the gas-phase dissociation MoF5(hmds)⁻ → MoF4(hmds)⁻ + F, hmds: bis(trimethylsilyl)amido by ωB97M-V//ωB97X-D3(BJ) (remark: not checked against measurements) -> E_diss at 0 K 4.10 eV